When cryolite-type Na$_3$AlH$_6$ is calculated with DFT-PBE, the net moment is 0.0 μB per atom.
When Lu1 N2 Nb1 (space group P6$_3$/mmc) is calculated with DFT-r2SCAN, the energy of formation is -1.7 eV per atom.
When Be1 Cs2 Se4 Zn2 (space group C222) is calculated with r2SCAN+rVV10, the volume is 27 Å³ per atom.
When CuAlGe2N4 (space group Pc) is calculated with DFT-r2SCAN, the volume is 11 Å³ per atom.
When Bi1 Ca1 I6 K1 (space group C2) is calculated with vdW-DF-cx, the net moment is 0.0 μB per atom.
When Ba2 Cd2 Rh9 Zn6 (space group R-3m) is calculated with DFT-r2SCAN, the net moment is 0.0 μB per atom.
We ran DFT-r2SCAN on pyrite-type CdSe2 (space group Pa-3) and found that its net moment is 0.0 μB per atom.
We ran DFT-r2SCAN on LuNpN2 (space group P4/nmm) and found that its energy of formation is -1.8 eV per atom.
When K2CuMnCl6 (space group Pbam) is calculated with r2SCAN+rVV10, the spin polarisation of a current along its best direction is 0.0 %, the largest altermagnetic splitting is 0.00 eV, the mean altermagnetic splitting is 0.000 eV and the lead of the best altermagnetic order over the best other is -39.0 meV per magnetic atom.
When Cl2 Li1 Mg2 N1 (space group P-3m1) is calculated with DFT-HSE06, the theoretical band gap is 4.1 eV.
We ran DFT-PBE on wurtzite-derived ZnTiN$_2$ and found that its density is 4.79 g/cm³, its energy above competing phases is 13 meV/atom and its cohesive energy is 5.08 eV/atom.
When B2 Ir1 Nb2 (space group Cmmm) (NM calculation) is calculated with DFT-PBE, the energy of formation is -0.7 eV per atom.
We ran r2SCAN+rVV10 on K2IrO3 (space group Immm) (remark: the magnetic order is undecided) and found that its largest atomic moment is 0.65 μB, its magnetisation is 0.00 T, its size of the spin polarisation at Fermi level is 0.0 % and its lead of parallel spins over the best other order is -3 meV per magnetic atom.
When Sc4Hf3Os5 (space group P3m1) is calculated with DFT-r2SCAN, the volume is 18 Å³ per atom.
We ran DFT-PBE on Ga2 Sc2 Ta1 (space group I4$_1$/amd) and found that its energy of formation is -0.5 eV per atom.
We ran r2SCAN+rVV10 on Cr1 K1 O2 (space group P6$_3$/mmc) and found that its net moment is 0.0 μB per atom.
We ran r2SCAN+rVV10 on NaI·2H2O (space group P-1) and found that its energy of formation is -1.2 eV per atom. As measured, it has a formation enthalpy of -883.2 kJ/mol for NaI(H2O)2 (298 K).
When post-perovskite MgGeO$_3$ is calculated with PBE0, the net moment is 0.0 μB per atom.
We ran DFT-HSE06 on Rb2MgSnS4 (space group C2) and found that its theoretical least direct gap is 3.61 eV.
We ran DFT-r2SCAN on Co1 Mn3 (space group Immm) and found that its bulk modulus is 113 GPa.
When Al1 Ge1 Y1 (space group Cmcm) is calculated with DFT-r2SCAN, the density is 5.15 g/cm³, the energy above competing phases is -33 meV/atom, the cohesive energy is 4.59 eV/atom and the states at Fermi level is 0.26 per eV per atom.
We ran DFT-PBEsol on K3In7Cl10 (space group P1) and found that its density is 3.24 g/cm³.
When Fe1 H1 Mn4 (space group I4/m) is calculated with DFT-r2SCAN, the density is 6.67 g/cm³, the energy above competing phases is 31 meV/atom, the cohesive energy is 3.32 eV/atom and the states at Fermi level is 0.59 per eV per atom.
When SrBi2O4 (space group R-3m) is calculated with DFT-r2SCAN, the volume is 20 Å³ per atom.
We ran DFT-r2SCAN on Cs1 Hg2 (space group I4/mcm) and found that its theoretical band gap is 0.0 eV.
We ran DFT-r2SCAN on B1 Ir3 Sc1 (space group Pm-3m) and found that its density is 15.05 g/cm³, its energy above competing phases is 92 meV/atom, its cohesive energy is 7.02 eV/atom and its states at Fermi level is 0.42 per eV per atom.
We ran DFT-r2SCAN on As4 Cs2 Fe3 (space group Ibam) and found that its energy of formation is -0.3 eV per atom.
When Ag2 As1 Cs1 (space group I4$_1$/amd) is calculated with r2SCAN+rVV10, the density is 5.20 g/cm³ and the cohesive energy is 2.71 eV/atom.
We ran DFT-r2SCAN on EuNbO4 (space group I41/a) and found that its energy of formation is -3.2 eV per atom.
When As1 Fe1 Rh1 (space group Pnma) is calculated with DFT-PBE, the net moment is 0.6 μB per atom.
When Cu3 Ga1 Rb2 Te4 (space group C222) is calculated with HSEsol, the theoretical least direct gap is 1.14 eV, the density is 5.73 g/cm³ and the energy above competing phases is 12 meV/atom.
When C1 Cs3 N1 O1 (space group R3c) is calculated with DFT-r2SCAN, the volume is 31 Å³ per atom.